Calculations on the (110) surface of TaFe [Pm-3m] (8.6 Å film) with HISS (remark: doubtful: it includes the strain energy of another functional's geometry) yield a surface energy σ of 2.88 J/m2.
Calculations on the (10-10) surface of Li2TlAsI6 [R-3] (8.3 Å film) with hybrid DFT (HSE06) yield an E_vac − E_VBM of 6.62 eV.
Calculations on a substitutional Ti impurity at the Zr site in ScHfZr2N [P2/m] (substitution level 1/12) with HISS yield a density of electronic states g(E) within roughly 0.4 eV on either side of the Fermi level of 0.637 states/eV per atom.
With optB88-vdW, we obtain for a substitutional W impurity at the Si site in Hf5Si3 [P6_3/mcm] (substitution level 1/12) (remark: doubtful: it includes the strain energy of another functional's geometry) a ΔE_sub of 2.77 eV.
Calculations on a substitutional K impurity at the W site in hexagonal tungsten disilicide [P6_222] (substitution level 1/9) with hybrid DFT (HSE06) yield a calculated electronic gap between occupied and empty levels of 0.000 eV.
With DFT (r2SCAN), we obtain for a substitutional Mn impurity at the In site (site 2 of 2) in monoclinic indium vanadate [C2/m] (substitution level 1/4) an a of 10.07 Å, a b lattice parameter of 9.311 Å, a c lattice constant of 7.079 Å, an average distance from the impurity site to the 6 nearest atoms of 2.055 Å and a volume change per atom of -3.372 %.
With hybrid DFT (HSE06), we obtain for Ti3FeIr2(101) [P4/mmm] (film thickness 5.6 Å) a calculated Eg of 0.00 eV.
With hybrid DFT (HSE06), we obtain for the (010) surface of Sr2ScZrO6 [P21/c] (5.8 Å film) a work function φ of 6.36 eV.